According to mBEEF, the (100) surface of In4GaAs4Sb (I-4m2) (8.6 Å film) (remark: doubtful: it includes the strain energy of another functional's geometry) has a surface energy of 0.47 J/m2. At the r²SCAN level, a (100) film of NiAl2 (about 13 Å thick ({111} on the underlying cubic axes)) shows a work function of 4.49 eV. At the HSE06 level, As substituting for Se (next to 1 Hf and 2 Ti) in a sheet of Hf2Ti2VSe10 (10% As) shows a density of states within about 0.4 eV of the Fermi level of 0.139 states/eV per atom, a spin polarisation near the Fermi level of 8.73 %, a net spin moment of the cell of 1.516 μB and a largest spin moment on one atom of 1.809 μB. According to PBEsol, Sc2VAsO8 (I-4m2) has a transverse speed of sound in a polycrystal of 3.822 km/s and an elastic Debye temperature of 563.3 K. At the LDA level, NiSe4S2F2 (Cm) (remark: doubtful: the gap is so narrow that the bands may be crossed or inverted) shows a calculated band gap of 0.13 eV. According to r²SCAN, the point defect Zn_Te⁰ in ordered ZnSe0.75Te0.25 (I-42m) (32 atoms/cell) (remark: doubtful: the moment doesn't fit the electron count, so bands are partly filled on this k-mesh) has a net spin moment of the cell of 1.778 μB and a largest spin moment on one atom of 0.197 μB. At the LDA level, the point defect V_Al⁰ (next to 3 As and 1 Sb) in Al6As5Sb (C222) (24-atom cell, μ_i = μ_i(pure element)) (remark: doubtful: it includes the strain energy of another functional's geometry) shows a defect formation energy of 3.64 eV. At the HSE06 level, the SnZrBr6(11-20) surface (R-3) (film thickness 17.1 Å) shows a calculated smallest direct gap of 2.514 eV. At the r²SCAN level, MgAu3Cu (C2/c) shows a lattice constant a of 4.751 Å, a lattice constant b of 14.80 Å and a lattice constant c of 4.747 Å. At the PBEsol level, the (110) surface of Co3Ga2 (P4/mmm) (4.0 Å film) shows a work function of 4.74 eV. At the r²SCAN level, the point defect Cr_Si in zircon (ZrSiO4) (1-in-8 replacement) (remark: doubtful) shows a largest spin moment on one atom of 1.556 μB. According to BEEF-vdW, the (001) surface of ScZr2Bi (Cmcm) (8.5 Å film) (remark: doubtful: it includes the strain energy of another functional's geometry) has a surface energy of 1.35 J/m2.